{"formula": "orthorhombic NbGaO4", "sg": "Pmc2_1, #26", "xc": "DFT (LDA)", "theoretical width of the largest electronic gap close to EF [eV]": 1.957, "theoretical energy of the lowest unoccupied state relative to the highest occupied state [eV]": 1.957}
{"formula": "PdPtCd4MgZn", "sg": "Fmm2", "xc": "DFT-r2SCAN", "DOS near EF (about ±0.4 eV) [states/eV per atom]": 0.346}
{"formula": "InGaAl3N5", "sg": "R3m", "case": "Hg substituting for In, 1 in 4", "xc": "DFT-PBE", "a [Å]": 3.204, "c-axis lattice parameter [Å]": 40.13, "average bond length at the dopant site (4 nearest neighbors) [Å]": 2.233, "lattice volume change on a per-atom basis [%]": 0.118}
{"formula": "rhombohedral Sn3GeI8", "sg": "R-3m, #166", "xc": "rVV10", "C33 [GPa]": 25.00, "C44 [GPa]": 5.64, "highest phonon frequency at q = 0 for the cell used in the calculation [1/cm]": 138.5, "ΔE_mix vs. R-3m GeI2 and R-3m SnI2 [meV/atom]": 4.808, "polycrystalline Poisson's ratio ν (Hill average)": 0.319}